Computed values

* amorphous InGaZnO_x (In/Ga/Zn molar ratio 2/1/1), O atom (bonded to 1 In and 2 Ga; 3.27 Å from the defect) at an O vacancy (charge 0; the missing O was bonded to 1 Ga and 2 Zn; nearest metals Ga at 1.6 Å, Zn at 1.6 Å, Zn at 2.8 Å, Zn at 3.0 Å and Zn at 3.3 Å): HSE06 on r²SCAN geometries (remark: such values missed their lab check; a learned potential made the glass) electric quadrupole coupling constant C_Q of the O-17 nucleus 5.42 MHz
* a-InGaZnO4 (low density, 5.24 g/cc), O atom (bonded to 1 In, 1 Ga and 1 Zn at 1.84 to 2.05 Å), pristine, quenched model 6: r²SCAN with semicore states (remark: such values missed their lab check; a learned potential made the glass) electric quadrupole coupling constant C_Q of the O-17 nucleus 4.48 MHz